Computed values

Compound & Symmetry & System & Functional & Remark & Result \\
\hline
Mg6Pt5Au & P2/m & Ag_Mg (next to 2 Au, 4 Mg and 6 Pt), substituted fraction x = 1/12 & GGA-PBEsol & - & substitution energy E_sub 1.24 eV \\
Cr3CoTe8 & C2/m & - & HSE12s & - & DOS within ~0.4 eV of EF 0.395 states/eV per atom; near-EF spin polarization -2.61 %; largest local magnetic moment (spin contribution) 3.375 μB \\
CsNaPtAs2 & C2/c & V_As (q = 0), 30-atom supercell & HSE & - & calculated largest spacing between adjacent energy levels near the Fermi level 0.363 eV; calculated HOMO-LUMO gap 0.267 eV; net spin magnetisation per cell 0.999 μB; largest local magnetic moment (spin contribution) 0.179 μB \\
AlIn3Ga6P10 & P1 & - & MACE-MPA-0+D3(BJ) (machine-learned potential) & - & longitudinal wave velocity of the polycrystalline aggregate 5.670 km/s; shear sound speed (polycrystalline) 3.049 km/s; elastic-constant Debye temperature TD 362.3 K \\
(10-11)-oriented NiAl6 surface & R-3 & 13.8 Å thick & r²SCAN+rVV10 & - & electron work function 4.19 eV \\
Ga2InB3AsSb5 & Pmm2 & - & GGA-PBEsol & - & DOS within ~0.4 eV of EF 0.110 states/eV per atom; enthalpy of mixing ΔH_mix from the Pmm2 end members Ga2B4AsSb5 and Ga2In4AsSb5 106.6 meV atom⁻¹ \\
Hf3Te2 & I4/mmm & B_Te, 10% B doping & r²SCAN+rVV10 & - & cell length a 3.655 angstrom; c 18.19 angstrom; mean dopant-site bond length (CN = 5) 2.377 angstrom; change in average atomic volume -1.920 % \\
V7Ge & Pm-3 & In_Ge, substituted fraction x = 1/4 & HSE & - & substitution energy E_sub 2.33 eV \\
Mg4Ag5Bi & P4/mmm & (110) surface, 9.5 Å film & r²SCAN+D4+SOC & - & calculated VBM–CBM gap 0.00 eV \\
In3BiTe4 & Pmmn & Pb_In (site 2 of 2), substituted fraction x = 1/12 & PET-OMAD-S (machine-learned potential) & - & substitution energy E_sub -0.10 eV \\
SrCa3Zn2 & P4mm & - & PET-MAD-S 1.6 (machine-learned potential) & without LO-TO splitting & highest phonon wavenumber at q = 0 (without LO–TO splitting) 167 cm-1 \\
In2GaAl4P7 & Cm & V_In (q = 0) (site 1 of 2), 28-atom host supercell, chemical potentials taken from the elemental phases & MACE-MPA-0 (machine-learned potential) & - & defect formation enthalpy ΔHf 2.79 eV \\